With hybrid DFT (HSE06), we obtain for a V_N carrying 2 extra H atoms near the Al2SiO5/GaN(0001) heterointerface (in the GaN, 1.5 Å away from interface 1 with Al2SiO5, gallium face (0001)) (remark: one site in one model; its depth differs with its charge) a M_tot (spin) for charge state 0 of 1 μ_B and a largest atomic Hirshfeld spin population, on Ga, charge state 0 of 0.25 μ_B.

Calculations on near-interfacial O_i defect in an a-Al2O3/a-InGa3Zn2O8 stack (6.9 Å inside a-InGa3Zn2O8 from interface 2, coordinated by 2 O (q = +2) or by 1 Ga and 2 In (q = -2)) with hybrid DFT (HSE06) (remark: one site in one model) yield a M_tot (spin) for charge state +2 of 0.00 μ_B, a shortest bond length of the O atom, to O, charge state +2 of 1.390 Å and a partial charge of the oxygen atom from intrinsic atomic orbitals, charge state +2 of -0.01 e.

With hybrid DFT (HSE06), we obtain for H_i near the SiO2/4H-SiC(11-20) interface (depth of 2.2 Å in amorphous SiO2 from interface 1, 1 O neighbor(s) in charge state +1, 1 O neighbor(s) in charge state -1) (remark: one site in one model; the defect moves or rebonds away from this site; the H stays a proton, with its electrons on the stack's own atoms) a M_tot (spin) for charge state 0 of 1 μ_B, a closest-neighbor bond length of the H atom, to O, charge state 0 of 0.964 Å, a partial charge of the hydrogen atom from intrinsic atomic orbitals, charge state 0 of 0.41 e and a largest atomic Hirshfeld spin population, on Si, charge state 0 of 0.55 μ_B.

Calculations on an interstitial O atom near the interface of a SiO2 layer on Si(111) (0.6 Å from interface 1 into the Si, q = 0: bonded to 2 Si, q = -2: bonded to 2 Si) with hybrid DFT (HSE06) (remark: one site in one model; its rebonding leaves an atom further out short of a bond) yield a M_tot (spin) for charge state -1 of 1 μ_B, a closest-neighbor bond length of the O atom, to Si, charge state -1 of 1.666 Å, a partial charge of the oxygen atom from intrinsic atomic orbitals, charge state -1 of -0.93 e and a largest atomic Hirshfeld spin population, on Si, charge state -1 of 0.29 μ_B.

Calculations on indium substituting for silicon with added hydrogen close to the interface between Si3N4 and Si(001) (3.9 angstroms inside the silicon from interface 1) with hybrid DFT (HSE06) (remark: one site in one model) yield a M_tot (spin) for charge state 0 of 0.00 μ_B.

Calculations on an N dangling bond (backed by three Ga) with added F near the interface of Al2O3 on GaN(0001) (1.2 Å into the GaN from interface 2, the N face, (000-1), of GaN against Al2O3) with hybrid DFT (HSE06) (remark: one site in one model) yield a M_tot (spin) for charge state 0 of 0.00 μ_B, a closest-neighbor bond length of the F atom, to N, charge state 0 of 1.443 Å and a partial charge of the fluorine atom from intrinsic atomic orbitals, charge state 0 of -0.21 e.

With hybrid DFT (HSE06), we obtain for an O vacancy near the a-Al2O3/c-In2O3(001) (bixbyite) interface (0.1 Å into the bixbyite In2O3 from interface 2, at a site bonded to 1 Al + 2 In) (remark: one site in one model) a M_tot (spin) for charge state +1 of 1 μ_B, a shortest distance between In atoms on opposite sides of the vacancy, charge state +1 of 3.61 Å and a largest atomic Hirshfeld spin population, on In, charge state +1 of 0.25 μ_B.

With hybrid DFT (HSE06), we obtain for an O vacancy with added 2 H near the interface of amorphous SiO2 on β-Ga2O3(-201) (1.0 Å into the β-Ga2O3 from interface 1) (remark: one site in one model; the passivant doesn't stay bonded at the defect) a M_tot (spin) for charge state +3 of 1 μ_B and a largest atomic Hirshfeld spin population, on Ga, charge state +3 of 0.20 μ_B.